Calculated properties

We ran HSE06+D3 on tetragonal HfAu₂ in I4/mmm, no. 139 and found that its formation energy is -0.6 eV per atom.

We ran RPBE on NaMnF3 in Pnma and found that its formation energy is -2.5 eV per atom.

We ran HSE06+D3 on tetragonal NaInTe₂ in I4/mcm, no. 140 and found that its formation energy is -0.7 eV per atom.

We ran r2SCAN+rVV10, corrected for spin-orbit coupling on TaFe2 in P63/mmc and found that its formation energy is -0.1 eV per atom. In the lab, TaFe2 (P63/mmc) shows a formation enthalpy of -57.8 kJ/mol.